{"formula": "LiBiTeO6", "sg": "Imma", "case": "+1.5% biaxial strain in the (001) plane", "xc": "r²SCAN", "average electron effective mass [mₑ]": 0.38}
{"formula": "HfZr3O8", "sg": "#38", "xc": "GGA-PBE", "average electron effective mass [mₑ]": 0.84}